Calculated properties

Calculations on PdBi₂ on Ge(111) with r²SCAN with HSE06 band edges (remark: this method failed its lab check) yield an electron barrier of 0.64 eV and a hole barrier of 0.02 eV.
Calculations on BeCu on AlN(0001̄) with r²SCAN with HSE06 band edges (remark: this method failed its lab check) yield an electron barrier of 2.63 eV and a hole barrier of 2.98 eV.